DFT results

ZrPt2SSe5 in P3m1
functional: MS-B86bl
density of states within about 0.2 eV of the Fermi energy: 0.109 states/eV per atom

cubic W6SiAs in Pm-3
functional: LAK
density of states within about 0.2 eV of the Fermi energy: 0.475 states/eV per atom

ScPd2Sb in I4/mmm
functional: r²SCAN
density of states within about 0.2 eV of the Fermi energy: 0.200 states/eV per atom
mean Fermi speed: 3.547 10⁵ m/s
intraband plasma energy for polarisation parallel to the c axis: 1.985 eV
ρ × λ (directional average): 54.40 10⁻¹⁶ Ω m²
basal-plane resistivity scaling figure of merit (ρ_0λ): 57.34 10⁻¹⁶ Ω m²
c-axis resistivity–mean free path product: 49.34 10⁻¹⁶ Ω m²

VNi2Si2 in I4/mmm
functional: GGA-PBEsol
density of states within about 0.2 eV of the Fermi energy: 0.567 states/eV per atom
spin polarization P close to the Fermi level: -11.66 %
elastic stiffness constant C11: 198.3 GPa
elastic stiffness constant C12: 199.2 GPa
elastic stiffness constant C13: 152.3 GPa
elastic stiffness constant C33: 332.2 GPa

Cu3S2 in R32, on the lattice of Pd3S2
functional: r²SCAN
density of states within about 0.2 eV of the Fermi energy: 1.048 states/eV per atom

cubic InV6Sb in Pm-3
functional: r²SCAN
density of states within about 0.2 eV of the Fermi energy: 1.420 states/eV per atom

rhombohedral CuCd2MgO4 in R3m
functional: LDA+U
density of states within about 0.2 eV of the Fermi energy: 0.100 states/eV per atom
spin polarization P close to the Fermi level: -93.34 %
highest spin moment of any atom: 0.657 μB

CaMg2Ni2 in I4/mmm
functional: SCAN
density of states within about 0.2 eV of the Fermi energy: 0.441 states/eV per atom

tetragonal Al2RhRu3Ti2 in P4/mmm
functional: r²SCAN
density of states within about 0.2 eV of the Fermi energy: 0.293 states/eV per atom

orthorhombic Au2Mo3Ta in Amm2
functional: HSE
density of states within about 0.2 eV of the Fermi energy: 0.507 states/eV per atom

orthorhombic CoTeI in Pmmn, under an applied pressure of 2 GPa
functional: optB88-vdW
density of states within about 0.2 eV of the Fermi energy: 0.491 states/eV per atom

orthorhombic AlW3Nb4 in Pmmm
functional: GGA-PBEsol
density of states within about 0.2 eV of the Fermi energy: 0.554 states/eV per atom
polycrystalline shear modulus in the Voigt-Reuss-Hill approximation: 69.14 GPa
Hill-averaged Young's modulus: 187.8 GPa
ν_H: 0.358
aggregate compressional wave velocity V_P: 5.115 km s⁻¹
polycrystalline transverse sound velocity: 2.405 km s⁻¹